Simulation summary

compound  space group  system  measured  theory  remark  result
Li2LaCu9  R-3m, #166  slab: large  -  r²SCAN  −2.99 eV and −2.42 eV on other faces  adsorption energy of S by r2SCAN -2.43 eV
arsenolite (arsenic trioxide)  Fd-3m, #227  osmium atom occupying an arsenic lattice site  -  the study of a defect in HSE06 (with r2SCAN+rVV10's lattice and size correction)  -  defect's donor level by HSE06, below the conduction-band bottom 3.93 eV; defect's acceptor level by HSE06, above the valence-band top 3.83 eV; defect's deepest level by HSE06, from the nearer band edge 1.60 eV
W2NCl9  P21/c, #14  -  -  HSE  -  calculated least direct gap 2.49 eV
δ′-LiAl3  Pm-3m, #221  (100) slab  -  r²SCAN  -  surface energy 1.02 J/m²
ordered Ba0.875Sr0.125TiO3  I4mm, #107  -  -  HSE  -  calculated band gap with spin-orbit coupling 3.37 eV; density 5.90 g/cm³; energy above competing phases 4 meV/atom
AgAu4Sn  C2  (31-1) surface, slab: large  -  r²SCAN  -  adsorption energy of COOH by r2SCAN -0.49 eV; adsorption energy of HCOO by r2SCAN -1.09 eV; adsorption energy of COOH less that of HCOO by r2SCAN 0.604 eV
TiPt12In3  P4/mmm, #123  (112) slab  -  r²SCAN  -  surface energy 1.79 J/m²
B2 TiFe  -  (110) slab  -  r²SCAN  -  adsorption energy of H by r2SCAN -1.26 eV; adsorption energy of N by r2SCAN -2.41 eV; adsorption energy of H less that of N by r2SCAN 1.16 eV
defect chalcopyrite ZnGa2Se4  I-4  Mg on Ga's site  -  the study of a defect in DD-RSH-CAM (with r2SCAN+rVV10's lattice and size correction)  -  defect's donor level by DD-RSH-CAM, below the conduction-band bottom 2.52 eV; defect's acceptor level by DD-RSH-CAM, above the valence-band top 0.55 eV; defect's deepest level by DD-RSH-CAM, from the nearer band edge 0.55 eV
LaCu2Sn2  P4/nmm, #129  (102) slab  -  r²SCAN  -  surface energy 1.00 J/m²
Ga26AlN27  Fm-3m, #225  (100) slab  -  r²SCAN  -  surface energy 1.09 J/m²
hafnium diphosphide  Pnma, #62  -  -  r²SCAN  -  bulk modulus 137 GPa
BaSrLa8Si6O26  P3  (0001) surface  -  r²SCAN  -  surface energy 0.88 J/m²
CuGa2AsTe2  I-4m2, #119  -  -  DD-r2SCANH with spin-orbit coupling  -  calculated band gap 0.67 eV
K2CuNbSe4  Fddd, #70  (001) slab  -  r2SCAN+rVV10  -  surface energy 0.19 J/m²
AlGeTe3  R-3, #148  -  -  r2SCAN+rVV10  -  magnetic moment 0.00 μB per atom
YHf2N3  P63/mmc, #194  -  -  r²SCAN  -  volume 12.6 Å³ per atom
cadmium oxide  Fm-3m, #225  -  -  r²SCAN  -  energy to give off O2 5.03 eV per molecule; mass that the first step gives off as O2 12.5 %
NiGe53  F-43m  -  -  r²SCAN  -  bulk modulus 71 GPa
niobium triselenide  P21/m, #11  -  NbSe3 (monoclinic, Pm): density 6.406 g/cm³  r2SCAN+D4  -  density 6.23 g/cm³; energy above competing phases -16 meV/atom; states at Fermi level 0.16 per eV per atom
Ta7Cr  R-3m, #166  -  -  r²SCAN  -  density 15.62 g/cm³; energy above competing phases 66 meV/atom; cohesive energy 7.34 eV/atom; states at Fermi level 1.02 per eV per atom
CdAl2GeN4  I-42m, #121  neutral vacant nitrogen site, N-rich growth conditions  -  r²SCAN  -  formation energy 3.76 eV
CdGaPS  R3m, #160  -  -  HSE06+D3  -  magnetic moment 0.00 μB per atom
Zr2SnO5  Pmmn, #59  (010) slab  -  r²SCAN  -  ionization energy 5.17 eV
VRhAs  Pnma  -  -  r²SCAN  -  magnetic moment 0.00 μB per atom
Cu2HgSiS4  Pmn21  -  -  r²SCAN  -  electron effective mass 0.25 electron masses
In2SiSe  I-42d, #122  elements: metals  -  r2SCAN+rVV10  -  energy of the cheapest swap of two unlike atoms 1.35 eV
Rb2Ca(CO3)2  R-3m, #166  -  -  r²SCAN  -  formation energy -2.16 eV per atom
La2Pt3Si  Pmc21, #26  -  -  revTPSS  -  magnetic moment 0.00 μB per atom
Chevrel phase ErMo6S8  -  (11-20) slab  -  RPBE  -  adsorption energy of CO by RPBE -1.00 eV
As3Se4  R-3m, #166  -  -  r2SCAN+rVV10  -  calculated band gap 0.00 eV
magnesium aluminate spinel  -  gap: HSE06, wavelength: 589, thickness: 500  refractive index 1.72 (cubic spinel, ceramic)  r2SCAN with independent particles and HSE06's gap, at long wavelengths  -  long-wave refractive index by independent particles 1.67; long-wave birefringence by independent particles 0.000